Simulation summary

| Compound | Symmetry | System | Theory | Remark | Surface energy [J/m²] |
|---|---|---|---|---|---|
| AgIn | Pm-3m | (211) facet | r²SCAN+rVV10 | perhaps lowered by a distortion | 0.56 |
| Ca2Si5N8 | Cc | (11-1) facet | r2SCAN | may be polar | 2.17 |
| CsGeH3 | P21/m | (111) facet | r²SCAN+rVV10 | - | 0.23 |
| LiBiSe2 | P41212 | (101) surface | r²SCAN+rVV10 | - | 0.37 |
| ScS (scandium monosulphide) | P63/mmc | (10-11) facet | r²SCAN+rVV10 | - | 1.35 |
| ZrNiGe half-Heusler | - | (331) facet, no spin | r2SCAN | may be polar | 2.30 |
| Cr4Ga | R-3m | (10-14) facet | r2SCAN | - | 2.04 |
| CaSiTeO6 | P-6c2 | (10-13) surface | r2SCAN | may be polar | 1.25 |
| In4AsP3 | P63mc | (21-30) facet | r²SCAN+rVV10 | - | 0.73 |
| Li3NiIr5Zn | Amm2 | (104) facet, no spin | r2SCAN | - | 1.64 |
| Y2TaC2 | P-3m1 | (10-13) facet | r²SCAN+D4 | - | 1.26 |
| Cs3NbTe4 | Pnma | (111) facet | r²SCAN+rVV10 | - | 0.23 |